Formula & Symmetry & Case & Functional & Remark & Ballistic conductance at E − E$_{F}$ = -0.2 eV [G₀] & Ballistic conductance at E − E$_{F}$ = -0.1 eV [G₀] & Ballistic conductance at E − E$_{F}$ = +0.1 eV [G₀] & Ballistic conductance at E − E$_{F}$ = +0.2 eV [G₀] \\
\hline
Pt2Si & I4/mmm & free-standing 0.77 nm diameter [001] nanowire, 18 atoms per repeat, as Pt12Si6, 300 K, current along the wire & PBEsol on rescaled r2SCAN geometries & not checked against measurements; run without spin, though it may be magnetic & 0.230 & 1.79 & 2.67 & 1.54 \\